Calculated properties

Within mBEEF, Co2CrV5Mo4 (C2/m) (remark: doubtful: it includes the strain energy of another functional's geometry) is found to have an energy of formation of 0.07 eV/atom.